Simulation summary

- GaP (gallium(III) phosphide), sulfur-on-phosphorus substitution complexed with a gallium vacancy, charge 0, spin 1, about C3v symmetry, nucleus: Ga with 4 P at 2.36 to 2.37 Å, 4.63 Å from the atom with the most spin, mean of 3 alike: HSE06 (remark: the isotropic part lacks core polarization) Fermi contact term for ⁶⁹Ga -5.02 MHz, anisotropic part (A∥ − a_iso)/2 of the ⁶⁹Ga hyperfine interaction -0.13 MHz
- GaAs (gallium(III) arsenide), tin-on-arsenic substitution, charge 0, spin 1/2, about C1 symmetry, nucleus: Ga with 3 As at 2.43 to 2.45 Å and 1 Sn at 2.65 Å, 2.65 Å from the atom with the most spin: r2SCAN on HSE06 geometries (remark: probably depends on the cell's size; sensitive to the k-mesh; the isotropic part lacks core polarization; in a test radical the isotropic part was over 25% off the all-electron value) Fermi contact term for ⁶⁹Ga 35.6 MHz, anisotropic part (A∥ − a_iso)/2 of the ⁶⁹Ga hyperfine interaction 38.8 MHz
- β-gallia (C2/m, #12), silicon-on-gallium substitution complexed with a titanium-on-gallium substitution, charge +1, spin 1/2, on the Ga site with 4 O at a mean 1.84 Å and the Ga site with 6 O at a mean 2.00 Å, about Cs symmetry, nucleus: Ga with 6 O at 1.93 to 2.08 Å, 3.07 Å from the atom with the most spin, mean of 2 alike: PBEsol on HSE06 geometries (remark: the isotropic part lacks core polarization) Fermi contact term for ⁶⁹Ga 303 MHz, anisotropic part (A∥ − a_iso)/2 of the ⁶⁹Ga hyperfine interaction 1.12 MHz
- GaN (gallium(III) nitride), zinc-on-gallium substitution complexed with a nitrogen vacancy, charge +1, spin 1/2, about Cs symmetry, nucleus: Ga with 4 N at 1.93 to 2.00 Å, 5.28 Å from the atom with the most spin, mean of 2 alike: r2SCAN on HSE06 geometries (remark: this charge is never the stable one; rough, as it's sensitive to the k-mesh; the isotropic part lacks core polarization; in a test radical the isotropic part was over 25% off the all-electron value) Fermi contact term for ⁶⁹Ga 22.2 MHz, anisotropic part (A∥ − a_iso)/2 of the ⁶⁹Ga hyperfine interaction 1.82 MHz